HSE06 hybrid DFT predicts that CsRbGe2Cl6 [Pm] (+0.8% uniaxial strain along [100]) has a calculated band-gap energy of 4.67 eV.

DFT (PBE) predicts that γ-Co2SiO4 (biaxial ε∥ = +3%, (001) plane) has a D_calc of 4.964 g/cm³, a nearest-neighbor distance averaged over all atoms of 1.782 angstrom, a minimum distance from Si to its nearest neighbors of 1.672 angstrom and a maximum first-shell Si–neighbour separation r_max of 1.672 angstrom. As measured, unstrained Co2SiO4 (γ (spinel), Fd-3m) has a density of 5.173 g/cm³ (296 K, X-ray diffraction).

DFT-LDA predicts that trigonal Zn2HgS3 [P3m1, #156] (biaxial ε∥ = +1%, (0001) plane) has a directionally averaged hole effective mass (harmonic mean) of 0.304 m0.

DFT-LDA gives cubic Ir [Fd-3m, #227] an average DOS within approximately ±0.2 eV of the Fermi level of 1.671 states/eV per atom.